Calculated properties

Y4AgZn intermetallic [P4/mmm] | OFR2 | volume: 26.1 A^3/atom
titanium vanadium indium boride (TiV3In2B2) [P3m1], lattice parameters set to TiV3In2C2 values | DFT-HSE06 | density of states within about 0.2 eV of the Fermi energy: 0.270 states/eV per atom
lanthanum nickel zinc antimonide (La2Ni3ZnSb4) [P-4m2], under uniaxial strain of +1% in the [110] direction | PET-OMat-S (machine-learned potential) | volume: 21.3 A^3/atom
ordered GaTe0.625Se0.375 [Pm], Pm configuration, 47% heteroatomic pairs | HSE06+D3 | mean nearest-neighbor separation: 2.508 Å | unit cell dimension a: 6.834 Å | lattice parameter b: 3.957 Å | β (conventional cell): 90.69 °
niobium tungsten rhenium sulfide (Nb2WReS8) [Pmm2], Pmm2 configuration, 57% heteroatomic pairs | DFT-HSE06 | computed E_gap: 0.00 eV
Ti2CrCoPt2Al2 [Pmmm] | DFT-PBEsol | total magnetic moment per atom: 0.08 μ_B/atom
Ir2AgCuAl2 intermetallic [P4mm] | mBEEF | density of states within about 0.4 eV of the Fermi energy: 0.520 states/eV per atom
Rh3Ni3Ag2Al8 intermetallic [P4/mmm] | DFT-HSE06 | density of states within about 0.4 eV of the Fermi energy: 0.284 states/eV per atom
zirconium nickel silicide (ZrNi3Si2) [C2/m] | DFT-PBEsol | density of states within about 0.4 eV of the Fermi energy: 0.572 states/eV per atom
In3PAs2 [Immm] | DFT-PBEsol | E_f: -0.05 eV per atom
titanium bismuth antimonide (Ti2BiSb3) [Fmm2] | DFT-r2SCAN | volume: 22.3 A^3/atom
hafnium palladium silicide (Hf3Pd4Si4) [Immm] | OFR2 (remark: doubtful: it includes the strain energy of another functional's geometry) | E_f: -0.83 eV per atom